Simulation summary

Q: What does PET-OMat-S (machine-learned potential) give for FeCoPtNi (P4mm)?
A: The elastic constant C44 is 118.3 GPa, the Poisson's ratio (Voigt–Reuss–Hill average) is 0.285, the longitudinal sound speed in the polycrystalline material is 5.037 km/s, the aggregate shear-wave velocity V_S is 2.764 km/s and the θ_D from the mean sound velocity is 395.5 K.

Q: What does DFT-PBEsol give for chalcopyrite silver thiogallate(110) (10.0 Å thick film)?
A: The EA is 4.3 eV.